Within r²SCAN, Al20Co60Cr9Ta11 glass (remark: a learned potential made the glass) is found to have a density ρ of 8.695 g cm⁻³, an average coordination number of 12.6, an average bond length of 2.616 Å and an E_form of -0.00798 eV atom⁻¹.
Within r2SCAN+rVV10, amorphous Si0.52La0.25Ba0.23O1.645 (remark: a learned potential made the glass) is found to have a density ρ of 4.265 g cm⁻³, a tensile modulus of 62.0 GPa, a mean cation coordination number of 5.54, an average bond length of 2.265 Å and an E_form of -3.31 eV atom⁻¹.